Calculated properties

r2SCAN meta-GGA run on AlGaInAs₃(101̄0) surface in P6₃mc, no. 186, slab thickness = 10.6 Å finished: mean distance to the closest neighbouring atom = 2.468 angstrom, vertical distance between the film's topmost and bottommost nuclei = 9.220 angstrom, minimum distance between any two atoms = 2.358 angstrom
GGA-PBEsol run on FeMnB₂, (100)-cut slab, ~7 Å thick, indexed on the ordered crystal's axes, outermost Fe replaced by Os finished: mean distance to the closest neighbouring atom = 1.950 angstrom, thickness between the outermost atoms = 6.013 angstrom, distance from a substituted site to the nearest host atom in the film = 2.104 angstrom
r2SCAN meta-GGA run on AlInSc₃N₅(0 1 0) surface in Imm2, no. 44, slab thickness = 6.7 Å finished: mean distance to the closest neighbouring atom = 2.168 angstrom, vertical distance between the film's topmost and bottommost nuclei = 4.660 angstrom, minimum distance between any two atoms = 2.047 angstrom
GGA-PBE run on ZrTiN2 in P4/mmm, (110) surface, 8.9 Å film finished: mean distance to the closest neighbouring atom = 2.130 angstrom, vertical distance between the film's topmost and bottommost nuclei = 6.834 angstrom, minimum distance between any two atoms = 2.010 angstrom
GGA-PBE run on rock salt BaTe(1 1 0) surface, slab thickness = 17.5 Å finished: mean distance to the closest neighbouring atom = 3.472 angstrom, vertical distance between the film's topmost and bottommost nuclei = 15.01 angstrom, minimum distance between any two atoms = 3.396 angstrom
GGA-PBEsol run on CoMn₂O₃(0 0 1) surface in Immm, no. 71, slab thickness = 13.4 Å finished: mean distance to the closest neighbouring atom = 2.083 angstrom, vertical distance between the film's topmost and bottommost nuclei = 11.83 angstrom, minimum distance between any two atoms = 2.016 angstrom
GGA-PBE run on Al₃Ga₂InSb₆(1 0 0) surface in C2, no. 5, slab thickness = 13.3 Å finished: mean distance to the closest neighbouring atom = 2.698 angstrom, vertical distance between the film's topmost and bottommost nuclei = 11.99 angstrom, minimum distance between any two atoms = 2.669 angstrom
DFT-LDA run on AlNaSi(1 0 0) surface in P4/nmm, no. 129, slab thickness = 10.2 Å finished: mean distance to the closest neighbouring atom = 2.673 angstrom, vertical distance between the film's topmost and bottommost nuclei = 8.273 angstrom, minimum distance between any two atoms = 2.421 angstrom
r2SCAN meta-GGA run on HfZr2TiO8 in Cmmm, (010) surface, 3.4 Å film finished: mean distance to the closest neighbouring atom = 1.994 angstrom, vertical distance between the film's topmost and bottommost nuclei = 2.459 angstrom, minimum distance between any two atoms = 1.946 angstrom
GGA-PBE run on erlichmanite (OsS₂), (0 0 1) slab, slab thickness = 11.3 Å finished: mean distance to the closest neighbouring atom = 2.279 angstrom, vertical distance between the film's topmost and bottommost nuclei = 9.742 angstrom, minimum distance between any two atoms = 2.221 angstrom
GGA-PBE run on Ag₂Sc(1 0 0) surface in I4/mmm, no. 139, slab thickness = 3.6 Å finished: mean distance to the closest neighbouring atom = 2.821 angstrom, vertical distance between the film's topmost and bottommost nuclei = 1.655 angstrom, minimum distance between any two atoms = 2.821 angstrom
GGA-PBE run on B2 YAu in Pm-3m, (110) surface, 10.2 Å film finished: mean distance to the closest neighbouring atom = 2.999 angstrom, vertical distance between the film's topmost and bottommost nuclei = 7.675 angstrom, minimum distance between any two atoms = 2.975 angstrom
GGA-PBEsol run on zinc-blende GaP in F-43m, (110) surface, 7.7 Å film finished: mean distance to the closest neighbouring atom = 2.333 angstrom, vertical distance between the film's topmost and bottommost nuclei = 6.215 angstrom, minimum distance between any two atoms = 2.321 angstrom
GGA-PBE run on Nb₂AsP(0 1 0) surface in Pc, no. 7, slab thickness = 4.8 Å finished: mean distance to the closest neighbouring atom = 2.531 angstrom, vertical distance between the film's topmost and bottommost nuclei = 4.089 angstrom, minimum distance between any two atoms = 2.448 angstrom
GGA-PBE run on Ni₂SeS(112̄0) surface in P6̄m2, no. 187, slab thickness = 5.4 Å finished: mean distance to the closest neighbouring atom = 2.286 angstrom, vertical distance between the film's topmost and bottommost nuclei = 3.719 angstrom, minimum distance between any two atoms = 2.250 angstrom
GGA-PBEsol run on HgMgSeTe(112̄0) surface in R3m, no. 160, slab thickness = 4.4 Å finished: mean distance to the closest neighbouring atom = 2.616 angstrom, vertical distance between the film's topmost and bottommost nuclei = 3.056 angstrom, minimum distance between any two atoms = 2.505 angstrom